First-principles data

FeP4 (C2221) by DFT (r2SCAN) → E_f -0.33 eV/atom
Ta3WV4Ge4 (I4mm) by DFT (PBEsol) → E_f -0.32 eV/atom
SnZrCl6 (R-3) by hybrid DFT (HSE06) → E_f -1.61 eV/atom
MgZn3S2Se2 (Pm) by PET-MAD-S 1.6 (machine-learned potential) → E_f -1.10 eV/atom
RbLiCdO2 (P3m1) by DFT (r2SCAN) → E_f -1.45 eV/atom
MgTlAsCl6 (P312) by DFT (r2SCAN) → E_f -1.32 eV/atom
YSAt (P2_1/m) by PET-MAD-S 1.6 (machine-learned potential) → E_f -1.92 eV/atom
Rh2CuGe (Fm-3m) by rSCAN (remark: doubtful: it includes the strain energy of another functional's geometry) → E_f -0.39 eV/atom
AlPO4 (P2/c) by DFT (r2SCAN) → E_f -2.56 eV/atom; vs measured: AlPO4 (hexagonal, P3121): formation enthalpy -1734 kJ/mol, or -2.995 eV/atom (298.15 K)
MnCuAl2 (P4/mmm) by DFT (PBEsol) → E_f -0.24 eV/atom
CdPbPAs (I2_12_12_1) by LAK (remark: doubtful: it includes the strain energy of another functional's geometry) → E_f -0.03 eV/atom
Nb2ZrTiN4 (P3m1) by SCAN (remark: doubtful: it includes the strain energy of another functional's geometry) → E_f -1.60 eV/atom